Crystal	Symmetry	Case	Functional	Calculated band gap [eV]
O4TiW(100) slab	Pmn21, No. 31	t_film = 4.3 Å	DFT (r2SCAN)	0.00